La2HgOsO8 (space group C2/m) by r²SCAN+SOC → r2SCAN gap with the coupling 1.09 eV
BiP$_{2}$S$_{7}$Tl (space group P2$_{1}$/c) by r²SCAN+SOC → r2SCAN gap with the coupling 1.85 eV
K2NaGaSb2 (space group Ibam) by r²SCAN+SOC → r2SCAN gap with the coupling 0.68 eV
B$_{4}$O$_{7}$Yb (space group Pmn2$_{1}$) by r²SCAN+SOC → r2SCAN gap with the coupling 1.69 eV
AgPdS$_{3}$Sb (space group P2$_{1}$2$_{1}$2$_{1}$) by r²SCAN+SOC → r2SCAN gap with the coupling 0.92 eV
Po$_{2}$PtRb$_{2}$ (space group Immm) by r²SCAN+SOC → r2SCAN gap with the coupling 0.26 eV
AlS (space group P6$_{3}$/mmc) by r²SCAN+SOC → r2SCAN gap with the coupling 1.72 eV
cubic CsSnBr3 (space group Pm-3m) by r²SCAN+SOC → r2SCAN gap with the coupling 0.12 eV
Ba2P2TeO9 (space group P-1) by r²SCAN+SOC → r2SCAN gap with the coupling 4.12 eV
As$_{2}$Ca$_{2}$Ge (space group Cmc2$_{1}$) by r²SCAN+SOC → r2SCAN gap with the coupling 0.33 eV
Mg3MoO6 (space group R-3) by r²SCAN+SOC → r2SCAN gap with the coupling 2.80 eV
SrCuScSe2S (space group Cmcm) by r²SCAN+SOC → r2SCAN gap with the coupling 0.95 eV
RbNaZrBr6 (space group P-31c) by r²SCAN+SOC → r2SCAN gap with the coupling 3.29 eV
Ca$_{3}$O$_{6}$Te (space group R$\bar{3}$) by r²SCAN+SOC → r2SCAN gap with the coupling 4.36 eV
Rb2Se3 (space group Cmc21) by r²SCAN+SOC → r2SCAN gap with the coupling 0.96 eV
CoLaO$_{4}$Sr (space group Cmcm) by r²SCAN+SOC → r2SCAN gap with the coupling 0.29 eV